Simulation summary

bare Ru(0001), surface Ru atom (bonded to 9 Ru, and to N of the adsorbate; 0.2 Å above the adsorbate-free surface's top heavy atom) beside the adsorbed product of the step SiH3(NiPr2) → SiH3* + NiPr2*, coverage 0.99 per nm² by RPBE ΔSCF on r2SCAN+rVV10 geometries (remark: its lab check passed, but had no case like this; the product may have lower forms) → EB(Ru 3d5/2) (EF = 0, calibrated to one experimental line) 280.05 eV, ruthenium 3d5/2 core-electron binding energy shift (ΔCEBE) from the same level in the substrate 0.05 eV